| Crystal | Space group | Case | Functional | Remark | Result |
|---|---|---|---|---|---|
| A15 Cr₃Ir | - | +0.8% [110] uniaxial strain | r²SCAN | - | DOS near EF (about ±0.2 eV) 1.437 states/eV per atom; E_strain 0.665 meV/atom; applied uniaxial stress (σ > 0 for tension) 2.163 GPa |
| Fe₂TiV | P4/mmm, No. 123 | - | r²SCAN | doubtful | DOS near EF (about ±0.2 eV) 0.605 states/eV per atom; mean Fermi speed 3.716 10⁵ m/s; spin polarization near the Fermi level 47.99 %; largest on-site spin moment 1.471 μ_B |
| Au5Bi | R32 | +1.6% uniaxial strain along [1-100] | GGA-PBE | - | DOS near EF (about ±0.2 eV) 0.262 states/eV per atom; E_strain -0.064 meV/atom; applied uniaxial stress (σ > 0 for tension) -0.138 GPa |
| AuPtSn₈ | C222, No. 21 | biaxial ε∥ = -2.4%, (010) plane | GGA-PBE | doubtful | DOS near EF (about ±0.2 eV) 0.468 states/eV per atom |
| Ta₃Ti | R3̄m, No. 166 | at the lattice parameters of TiMo₃ | GGA-PBE | - | DOS near EF (about ±0.2 eV) 1.367 states/eV per atom; mean Fermi speed 4.545 10⁵ m/s |
| La3InO | Pm-3m | on the lattice of Pr3InO | r2SCAN+rVV10 | - | DOS near EF (about ±0.2 eV) 0.553 states/eV per atom; arithmetic mean of the Voigt and Reuss shear moduli 46.14 GPa; polycrystalline Young's modulus (Hill) 117.3 GPa; C11 155.7 GPa; C12 50.13 GPa; C44 42.17 GPa |
| CHfNW | P3m1, No. 156 | under uniaxial strain of +1.5% in the [0001] direction, other dimensions fixed | GGA-PBEsol | - | DOS near EF (about ±0.2 eV) 0.391 states/eV per atom; mean Fermi speed 3.519 10⁵ m/s; E_strain 5.700 meV/atom; applied uniaxial stress (σ > 0 for tension) 11.33 GPa |
| AsClCuIn | I2₁2₁2₁, No. 24 | biaxial ε∥ = +2%, (100) plane | GGA-PBEsol | doubtful | DOS near EF (about ±0.2 eV) 0.025 states/eV per atom |